crystal, symmetry, case, method, remark, result
O in-diffusion at Si-terminated ZrSi2(021), -, "axes c < a < b, the most weakly bound atom of an adsorbed layer of 4.9 O atoms/nm² (3 per cell), with the others left on the surface, from its most stable site up to 2.58 Å deep to that 2.58 to 5.16 Å deep", RPBE on rescaled rev-vdW-DF2 geometries, not checked against measurements, zero-point-exclusive overall barrier height 1.22 eV
the aqueous cleavage of the Si-O bond of SiH2(SiH3)-OH (a cluster model of silicon) by water, -, "3 further explicit waters, in pure water, associative path", ωB97M-V/SMD//B3LYP-D4, this method missed its lab check; the change with temperature is unreliable, Gibbs free energy barrier at 80 °C (largest rise from the reactants or any preceding minimum) 105.1 kJ mol⁻¹; common logarithm of the transition-state theory (TST) rate per bond per second in pure water at 80 °C -2.7; Gibbs free energy barrier at 160 °C (largest rise from the reactants or any preceding minimum) 119.0 kJ mol⁻¹; common logarithm of the transition-state theory (TST) rate per bond per second in pure water at 160 °C -1.4
reaction (MeCp)* → cyclo[C(CH3)CHCCHCH]* + H* on Al-terminated D023-ZrAl3(110), -, -, optB88-vdW//rev-vdW-DF2, the same calculation in rev-vdW-DF2 missed its lab check, transition-state energy relative to the adsorbed reactant 1.35 eV
C substituting for O near the a-HfO2/a-InGa3Zn2O8 interface, -, "d_int = 0.1 Å (in a-HfO2, from interface #1)", HISS, one site in one model; shallow levels aren't counted; includes a wider rearrangement of the stack, stable charge q between the valence and conduction band edges of a-InGa3Zn2O8 6 e
ZB GaAs, -, "Sn_Ga-As_Ga pair, charge +1, atom: As with 3 As at 2.46 Å and 3 Ga at 3.09 Å, part of the defect", PBEsol ΔSCF on r²SCAN geometries, such values missed their lab check; one k-point can split like atoms by about 0.3 eV, As 3d BE shift vs. pristine crystal 0.98 eV
IrO2, P42/mnm, Fe on O's site, optB86b-vdW on r²SCAN geometries, not checked against measurements, "heat of solution of iron (references: bulk Fe, O2) 4.58 eV"
"In-Ga-Zn oxide (amorphous, 4:2:3 metal atomic ratio)", -, "Ga atom (neighbours O at 1.82 and 1.97 Å; H at 1.68 Å; nearest metal Zn at 2.76 Å; 1.68 Å from the defect) with the most spin in its sphere at an O vacancy holding one H (charge 0; as H on metal; the missing O was bonded to 1 In, 1 Ga and 1 Zn; nearest metals Ga at 2.1 Å, Zn at 2.2 Å, In at 2.5 Å, Zn at 3.0 Å and Zn at 3.5 Å)", HSE06 on r²SCAN geometries, a learned potential made the glass; it may ionize in a larger cell; this form is never the stable one in HSE06, local s spin magnetization inside the PAW sphere 0.147 electrons; p-orbital spin population in the atom's PAW sphere 0.124 electrons; atomic d spin population ρd within the PAW radius 0.002 electrons
ZrN, "Fm-3m, #225", "calcium diffusing by the vacancy mechanism, replacing zirconium, with a zirconium-site vacancy as its partner", optB86b-vdW on r²SCAN geometries, not checked against measurements, solute–vacancy binding energy (positive = attractive) 0.03 eV
θ-Al2O3, -, "V_Al-N_O pair, charge +1, spin 1/2, on the Al site with 4 O at a mean 1.77 Å and the O site with 3 Al at a mean 1.83 Å, about C1 symmetry, nucleus: O with 1 N at 1.20 Å and 2 Al at 2.00 to 2.07 Å, 1.2 Å from the atom with the most spin", DD-PBE0 on HSE06 geometries, "the sign means little, as η is near 1", CQ(¹⁷O) -5.70 MHz
wurtzite AlN, -, "Ti_Al-Hf_Al pair, charge -1, spin 3/2, about C1 symmetry, nucleus: Al with 4 N at 1.80 to 1.91 Å, 3.2 Å from the atom with the most spin", DD-PBE0 on HSE06 geometries, the ground state is unsure; the isotropic part lacks core polarization, isotropic hyperfine parameter a for ²⁷Al 17.4 MHz; ²⁷Al anisotropic hyperfine constant b (A∥ = a + 2b) 1.04 MHz
amorphous In-Zn oxide (In:Zn = 1:2), -, "Zn atom (bonded to 5 O; 3.53 Å from the defect) at an O vacancy (charge 0; the missing O was bonded to 3 In and 2 Zn; nearest metals Zn at 1.6 Å, In at 1.9 Å, In at 2.4 Å, Zn at 2.4 Å and In at 2.7 Å)", r²SCAN, such values missed their lab check; a learned potential made the glass; includes a lasting rearrangement of the glass, ⁶⁷Zn quadrupolar coupling constant C_Q -7.5 MHz; electric-field-gradient (EFG) asymmetry η 0.74
reaction H2O2 + Mo(O)2(OH)(NHMo(O)2(OH)) → Mo(O)2(OH)(NH2) + Mo(O)2(OH)(OOH) in aqueous solution, -, "1 M undissociated species in pure water, implicit solvent only", ωB97M-V/SMD//B3LYP-D4, checked against only a few measurements, ΔG of reaction (25 °C) -50.3 kJ mol⁻¹; electronic energy change of the reaction -52.7 kJ mol⁻¹
one Ta interstitial in carbon-doped oxide (SiCOH) with one in four bridges being CH2, -, "charge state 0, averaged over the lowest-energy site in each cell", DD-PBE0 on r²SCAN geometries, not checked against measurements; the glass is a bond-switching model, solution energy referenced to the isolated Ta atom -3.47 eV
Al2SbAs, "P-4m2, #115", "point defect Zn_i, alloy with an ordered atomic arrangement", DD-RSH-CAM, a lower state may be missing; this method missed its lab check on levels, "zero-phonon line (ZPL) for hole capture at q = 0 0.97 eV; lattice reorganization energy λ (h⁺ capture, initial q = 0) 0.07 eV; photoluminescence peak energy for radiative recombination of a valence-band hole with the defect in charge state 0 0.90 eV; emission FWHM at 300 K for hole capture in charge state 0 0.14 eV"
gaseous Rh(NH2)(OAc)2, -, name: bis(acetato)(amido)rhodium, G0W0@ωB97X-D3(BJ)//ωB97X-D3(BJ), not checked against measurements, "IE of occupied level 13, numbered from the top with degenerate levels merged 16.2 eV; IE of occupied level 14, numbered from the top with degenerate levels merged 16.7 eV; IE of occupied level 15, numbered from the top with degenerate levels merged 17.0 eV; IE of occupied level 16, numbered from the top with degenerate levels merged 18.3 eV; IE of occupied level 17, numbered from the top with degenerate levels merged 24.2 eV; IE of occupied level 18, numbered from the top with degenerate levels merged 26.5 eV"
beta-Ga2O3(010) bearing 2.9 terminal F/nm² and 8.7 bridging F/nm² after fluorination, -, "etch step *GaF2 + HCl(g) → *GaF2-Cl + H (on 1 O) (HCl splitting its H-Cl bond), at a site with one Ga that starts bonded to F at 1.75, F at 1.99, O at 1.87, O at 1.87 and O at 2.05 Å, 1.37 nm² cell", r²SCAN+rVV10, "the surface is metastable, as it has a lower form", Ga-Cl distance at the transition state (a bond that the reaction forms) 2.43 Å; scissile Cl–H bond length in the transition structure 1.45 angstrom; lower limit of the transition-state imaginary vibrational frequency 560 cm^-1